Simulation summary

Q: What does r2SCAN+rVV10 give for initially bare AlN(10-10), after adsorbing 6.5 F per nm² (0.93 nm² cell) (remark: a rebuilt layer, which a real surface needn't reach; from a provisional projection)?
A: The initial mean ICOHP of intact Al–N backbonds, surface Al later bonded to 1 added F is -6.04 eV and the bond-averaged ICOHP for intact back bonds from surface Al with 1 added F to neighboring N, after modification is -5.96 eV.